First-principles data

At the rev-vdW-DF2 level, the reaction Mo(CH2CHCH2)Cp(CO)2* → Mo(CH2CHCH2)Cp(CO)* + CO* on Mo(110) precovered with 11.4 H per nm² (1.75 nm² cell) (remark: this method missed its lab check on clean surfaces' barriers; an adsorbed state may be short-lived; the barrier may be far too high, as the top wasn't joined to the reactant; no saddle, as the path falls straight to the products) shows an energy of the proposed path's top above the adsorbed reactant of 0.60 eV.
At the r2SCAN+rVV10//rev-vdW-DF2 level, the reaction SiI* → I* + Si* on Si/Ti-terminated C54-TiSi2(131) (axes a < b < c) (remark: the same calculation in rev-vdW-DF2 missed its lab check; no saddle was found on the path; the top lies below the separated reactants or products) shows an energy of the proposed path's top above the adsorbed reactant of -0.01 eV.